Computed values

When Au2SrF8 (space group Pnnm) is calculated with r2SCAN shifted to the HSE06 gap, the direct absorption edge (α = 1 μm⁻¹) is 4.84 eV, the calculated onset energy in excess of the band gap E_g is 0.10 eV, the direct absorption edge (α = 10 μm⁻¹) is 6.74 eV, the direct absorption coefficient at 589 nm is 0.00 per μm and the limiting efficiency of a 0.5-micrometre-thick solar cell based on the direct absorption spectrum is 0.0 %.
When Ni3K2Te4 (space group Fmmm) is calculated with r2SCAN+rVV10 shifted to the HSE06 gap, the calculated onset energy in excess of the band gap E_g is 0.66 eV, the direct absorption edge (α = 10 μm⁻¹) is 1.96 eV, the direct absorption coefficient at 589 nm is 17 per μm and the limiting efficiency of a 0.5-micrometre-thick solar cell based on the direct absorption spectrum is 16.2 %.